Simulation summary

According to LC-ωPBE-D3(BJ)/SMD//B3LYP-D4, the H2PO4⁻-induced splitting of the Si–N bond of the water-solvated silicon nitride cluster Si(NHSiH3)(NH2)2-NH2 (microsolvated by 3 extra waters, 1 mol/L etchant, associative route, not the most favorable path found) (remark: this method missed its lab check; ωB97M-V's Si-N barriers are far below those from measured etch rates) has a largest free energy barrier at 25 °C measured from the reactants or any preceding minimum of 24.6 kJ mol⁻¹.

At the ωB97M-V/SMD//B3LYP-D4 level, the first transition state in the aqueous cleavage of the Si-As bond of SiH2(OH)-AsH2 (a cluster model of arsenic-doped silicon) by HF with H3O⁺ (3 further explicit waters, etchant at 1 mol/L, its parts already together, associative path; at this point: Si-F forms and 3 H transfers) shows a WBI(Si–As_leaving) of 0.96, an IAO partial charge of the central Si of 0.95 e, a leaving-arsenic IAO charge of -0.10 e and a Wiberg index for the partially formed Si-F bond of 0.20.

According to HSE06, interstitial O near the interface of SiO2 on 4H-SiC(11-20) (0.8 Å into the amorphous SiO2 from interface 1, bonded to 2 Si at charge 0, bonded to 2 Si at charge -2, Fermi level at the VBM of 4H-SiC, against O2 molecules) (remark: one site in one model; the defect moves or rebonds away from this site; not checked against measurements) has a formation energy of the defect with charge q = 0 of -0.92 eV.

According to HSE06 on r2SCAN geometries, an O atom (bonded to 1 In, 2 Ga and 1 Zn; 2.48 Å from the defect) at an O vacancy (charge +2; the missing O was bonded to 1 Ga and 2 Zn; nearest metals Zn at 2.1 Å, Ga at 2.1 Å, Zn at 2.9 Å, In at 2.9 Å and Ga at 3.1 Å) in a-InGaZnO4 cooled at a rate of 3 × 10¹² K/s (remark: such values missed their lab check; a learned potential made the glass; includes a lasting rearrangement of the glass) has a ¹⁷O C_Q of 3.89 MHz.

At the rev-vdW-DF2 on r2SCAN+rVV10 geometries level, the reaction Si-O + HCl → Si-Cl + H-O of one molecule with one Si-O bond in normal-density amorphous SiO2 generated by bond switching (on average for 3 bonds taken as representative) (remark: the same calculation in r2SCAN+rVV10 missed its lab check on reaction energies; the glass is a bond-switching model; at some sites the attacked bond doesn't fully break) shows a ΔE_rxn (vs. free molecule + empty glass, negative = favourable) of 1.18 eV.

At the ωB97X-D3(BJ) level, the transition state of the gas-phase reaction MoH2Cp2 + Si(NH2)(OSiH3)3 → MoH2(NH2)Cp + Si(OSiH3)3(cyclo[CHCHCHCHCH]) (singlet path; second reactant: a molecular model of an amino group on oxide; surface modeled: silicon oxynitride) (remark: another of the model's groups binds in the highest saddle, which may lie too low) shows a Si-C distance (forming bond) of 2.03 Å and a Mayer bond order between the bond-forming Si and C atoms of 0.83.

According to harmonic transition-state theory on r2SCAN+rVV10//rev-vdW-DF2, the reaction Ti(NH3)CpCl* → TiCpCl* + NH3* on N/Ti-terminated TiN(100) (remark: the same calculation in rev-vdW-DF2 missed its lab check on barriers) has a decadic logarithm of the forward rate coefficient in s⁻¹ at 200 °C of 12.2, a decadic logarithm of the forward rate coefficient in s⁻¹ at 300 °C of 12.4, a decadic logarithm of the forward rate coefficient in s⁻¹ at 400 °C of 12.5 and a log10 of the reverse rate coefficient in s⁻¹ per surface site at 300 °C, for unit coverages of the reacting species of 10.2.

According to r2SCAN+rVV10 + harmonic transition-state theory on rescaled rev-vdW-DF2 geometries and vibrations, near-surface diffusion of Cl deeper into Ni/Si-terminated NiSi(111) (axes b < a < c, 1.3 Cl atoms/nm², from its most stable site on the surface to that 2.15 to 4.3 Å deep) (remark: not checked against measurements; a whole plane shifted sideways, so it may depend on the slab's size; rough, as the saddle is mainly a motion of other atoms; the saddle leads to a state with a displaced host atom) has a log₁₀[k(200 °C)/s⁻¹] of -67.1, a log₁₀[k(300 °C)/s⁻¹] of -53.3 and a log₁₀[k(400 °C)/s⁻¹] of -43.6.

According to r2SCAN with semicore states, an O atom (bonded to 3 In at 2.09 to 2.26 Å) in amorphous In-Ga-Zn-O (In:Ga:Zn = 2:3:1) (pristine structure from quench run 5) (remark: such values missed their lab check; a learned potential made the glass) has a ¹⁷O C_Q of -2.81 MHz.

At the rev-vdW-DF2 level, SiH3 adsorbed on the (321) face of molybdenum with an existing adlayer of 1.8 acac/nm² (1.67 nm² cell, acac: acetylacetonate) (remark: the layer has a lower arrangement that the search missed) shows a Bader net charge Q_ads of -0.65 e, a ΔWF on adsorption of 0.05 eV and a largest harmonic frequency of the adsorbed species of 2037 cm^-1.

According to r2SCAN+rVV10, the removal of one surface atom as AlF3(g) on initially clean α-Al2O3(1-102) after 1:2 replacement of oxygen by fluorine (6.6 O nm⁻² replaced) (1.22 nm^2 surface supercell) (remark: not checked against measurements; a rebuilt layer, which a real surface needn't reach; an upper bound) has a lowest-energy removal cost among the sites examined, any ligands taken off the surface of 4.37 eV.

At the HSE06 level, vanadium replacing boron in cubic BAs (μ_tot(q = 0) = 2 μB, μ_tot(q = -1) = 3 μB, q = -1 in a metastable atomic configuration) (remark: such values missed their lab check) shows a relaxation energy in charge state 0, from the equilibrium geometry of charge state -1 of 0.26 eV, a Huang–Rhys factor on the q = 0 potential energy surface, starting from the q = -1 structure of 18, a ħΩ (charge 0, 0/-1 configuration coordinate) of 14 meV, a relaxation energy in charge state -1, from the equilibrium geometry of charge state 0 of 0.21 eV, a Huang–Rhys factor on the q = -1 potential energy surface, starting from the q = 0 structure of 16 and a ħΩ (charge -1, 0/-1 configuration coordinate) of 13 meV.

At the rev-vdW-DF2 level, CH3CH2CH adsorbed on η2-CuAl(001) terminated by Al and Cu (axes b < c < a) (remark: this method missed its lab check) shows an E_form using CH4 gas and H2 gas as references of 1.91 eV.

At the HSE06 level, magnesium replacing hafnium paired with titanium replacing hafnium in ordered Hf0.5Zr0.5O2 (Pc) (polar orthorhombic phase, Hf and Zr in alternate (001) planes, charge -1, spin 1/2, about C1 symmetry, nucleus: O with 1 Ti at 1.78 Å, 1 Zr at 2.22 Å and 1 Mg at 2.34 Å, 2.71 Å from the atom with the most spin) (remark: this charge is never the stable one) shows a principal component of A(¹⁷O) with the smallest absolute value of -0.71 MHz, a principal component of A(¹⁷O) with the second-largest magnitude of -0.88 MHz, a ¹⁷O A-tensor eigenvalue of largest magnitude of -13.8 MHz and a core-polarization contribution to the ¹⁷O isotropic hyperfine coupling constant of 3.46 MHz.

According to r2SCAN, an O atom (of a hydroxyl; neighbours In at 2.13 Å (which has 6 O), Ga at 2.20 Å (5 O), In at 2.25 Å (6 O); H at 0.974 Å; 0.97 Å from the defect) at interstitial H (charge +1; as a hydroxyl; nearest metals Ga at 2.2 Å, In at 2.6 Å, In at 2.6 Å, In at 2.7 Å and In at 2.7 Å) in amorphous In-Ga mixed oxide with a molar In-to-Ga ratio of 3:1 (remark: not checked against measurements; a learned potential made the glass; without the cell's charged background, about 0.2 eV higher per unit of positive charge; with the core hole its sign may differ) has an initial-state oxygen 1s core-electron binding energy minus its mean value in the film without defects of 1.13 eV and a change in the atom's initial-state O 1s binding energy on introducing the defect of 1.38 eV.

According to r2SCAN+rVV10//rev-vdW-DF2, an adlayer of CH3O on Al-terminated NiAl(100) (1.0 nm² cell) (remark: not checked against measurements) has a mean formation energy per adsorbate at 10.0 per nm², referenced to CH4(g), H2O(g) and H2(g) of -0.43 eV, a mean formation energy per adsorbate at 11.0 per nm², referenced to CH4(g), H2O(g) and H2(g) of -0.24 eV and a mean formation energy per adsorbate at 12.1 per nm², referenced to CH4(g), H2O(g) and H2(g) of -0.06 eV.